Calculated properties

Crystal & Symmetry & Case & Functional & E$_{vac}$ − E$_{VBM}$ [eV] \\
\hline
Al$_{3}$GaN$_{3}$As & P3m1 & (11-20)-oriented surface, 6.5 Å film & HSE03+SOC & 4.9 \\
TiPrNaO$_{4}$ & P4/nmm & (100)-oriented surface, 7.4 Å film & r2SCAN & 3.1 \\
Al$_{2}$GaInP$_{4}$ & I-42m & (100)-oriented surface, 8.4 Å film & r2SCAN & 5.6 \\
CdZn4SeTe4 & R3m & (11-20) surface, 6.4 Å film & PBEsol & 5.3 \\
SrGeN$_{2}$ & I-42d & (110)-oriented surface, 6.0 Å film & r2SCAN & 4.0 \\
CdCs$_{2}$GeTe$_{4}$ & I-42m & (100)-oriented surface, 4.5 Å film & r2SCAN & 5.2 \\
tetragonal GaAgS$_{2}$ & - & (110)-oriented surface, 16.0 Å film & r2SCAN & 6.1 \\
SrH$_{4}$N$_{2}$ & I4$_{1}$/amd & (001)-oriented surface, 13.6 Å film & r2SCAN & 4.0 \\
SnHgK$_{2}$Se$_{4}$ & I-42m & (100)-oriented surface, 12.0 Å film & HISS & 6.5 \\
AsNbO4 & P-1 & sheet, 1 layer & HISS+SOC & 7.8 \\
ZrCuNaTe$_{3}$ & Pnma & (001)-oriented surface, 16.3 Å film & r2SCAN & 4.8 \\
In$_{2}$SSe$_{2}$ & C2/m & ultrathin sheet, 1 layer & TM & 6.2 \\
K2CdSiTe4 & - & (100) film, about 13 Å thick (on the ordered crystal's own axes) & rVV10 & 5.3 \\
half-Heusler RhThSb & - & (110)-oriented surface, 11.7 Å film & HSE06 & 3.7 \\
Ag2SiAs2 & I-42d & (110) surface, 12.0 Å film & LDA & 5.2 \\
Hg$_{4}$BeTe$_{5}$ & Cm & (010)-oriented surface, 8.9 Å film & r2SCAN+D4 & 5.2 \\